Calculated properties

- chlorinated rutile TiO2(110), with 2.6 terminal Cl and 2.6 bridging Cl per nm², surface Ti atom (bonded to 4 O and Cl, and to F of the adsorbate; 2.6 Å below the adsorbate-free surface's top heavy atom) beside reacted F2 (split into 2 × F (on Ti)), at a coverage of 0.87/nm²: r2SCAN+rVV10 (remark: other products may be lower) shortest Ti-O bond distance 1.84 Å, largest bonded Ti–O distance 2.01 Å, bonded Ti–Cl distance 2.45 Å, r(Ti_surf–F_ads) 2.01 Å